{"formula": "LuHOSe(010) surface", "sg": "P21/m, monoclinic", "case": "5.8 Å thick film", "xc": "HSE06", "calculated band gap [eV]": 3.21}
{"formula": "Ag13AlGa12O26", "sg": "R-3, rhombohedral", "xc": "PBE0", "calculated widest band gap in the vicinity of the Fermi level [eV]": 2.810, "calculated HOMO-LUMO gap [eV]": 2.810}
{"formula": "FeCoNi3(100) surface", "sg": "I4mm, tetragonal", "case": "4.9 Å thick film", "xc": "PBEsol", "calculated band gap [eV]": 0.00}
{"formula": "KLiZnO2(100) surface", "sg": "C2/m, monoclinic", "case": "9.3 Å thick film", "xc": "HSE06", "surface formation energy [J/m²]": 0.58}
{"formula": "RbAg3Se2", "sg": "C2/m", "case": "neutral Se interstitial, 36-atom cell, from the pure elements", "xc": "SG4", "remark": "doubtful: it includes the strain energy of another functional's geometry", "formation energy E_f [eV]": 0.89}
{"formula": "TiTaCN", "sg": "R3m, rhombohedral", "case": "O atom occupying a C lattice site (O_C), 1 in every 7 substituted", "xc": "PBEsol", "DOS within ~0.4 eV of E_F [states/eV per atom]": 0.368}
{"formula": "InGaAl3Sb5", "sg": "R3m", "case": "(11-20) surface, 4.4 Å film", "xc": "PBEsol", "ionisation energy [eV]": 5.02}
{"formula": "monoclinic LaTaO4", "sg": "P21/c", "case": "Nb substituting for Ta, 1 in 4", "xc": "SevenNet-0 (machine-learned potential)", "substitutional energy [eV]": 1.16}
{"formula": "Ag6Al", "case": "(101) slab, thickness ≈ 9 Å, indexed as {771} in the underlying cubic cell, Cu substituted for the outermost Ag", "xc": "HSE06", "calculated band gap [eV]": 0.00}
{"formula": "Sc5GeS4", "case": "(110) slab, thickness ≈ 12 Å, indexed as {210} in the underlying cubic cell, In substituted for the outermost Sc", "xc": "HSE06", "calculated band gap [eV]": 0.00}
{"formula": "MgY6Ru5", "sg": "C2/m", "case": "Pd substituting for Ru (site 3 of 3), 1 in 10", "xc": "r²SCAN", "DOS within ~0.4 eV of E_F [states/eV per atom]": 0.524}
{"formula": "Zr3Pd2In", "sg": "P4/mmm, tetragonal", "case": "Cd atom occupying an In lattice site (Cd_In), 1 in every 4 substituted", "xc": "HISS", "remark": "doubtful: it relaxed to a cell whose proportions differ from the given one's by over 8%", "DOS within ~0.4 eV of E_F [states/eV per atom]": 0.658}
{"formula": "pyrite PdN2", "sg": "Pa-3", "xc": "r²SCAN", "ΔH_f [eV atom⁻¹]": 0.43}
{"formula": "BaLaGe2", "sg": "Cmcm, orthorhombic", "xc": "MACE-MPA-0 (machine-learned potential)", "V/N [Å3/atom]": 30.4}
{"formula": "AlNbO4", "sg": "I41md, tetragonal", "xc": "r²SCAN", "calculated smallest direct gap [eV]": 2.597}
{"formula": "NbV5W4", "sg": "P4/mmm, tetragonal", "xc": "PBEsol", "softest optical mode frequency at q = 0 (negative if unstable) [cm⁻¹]": 37.32}